{"formula": "orthorhombic Hf₂B₃ (hafnium boride)", "sg": "Cmcm", "xc": "the bands' velocities (r2SCAN, with PBEsol's spin-orbit correction)", "plasma frequency ωp (r²SCAN, with any spin-orbit correction) [eV]": 4.21}